DFT results

| Compound | Space group | Case | Method | Remark | γ_surf [J m-2] |
|---|---|---|---|---|---|
| Pd3CuGa2 | P4/mmm | (110) surface, 6.6 Å film | r²SCAN+SOC | doubtful: it includes the strain energy of another functional's geometry | 1.01 |
| TiMn2S4(010) | C2/m | 6.6 Å slab | hybrid DFT (HSE06) | doubtful: it includes the strain energy of another functional's geometry | 0.13 |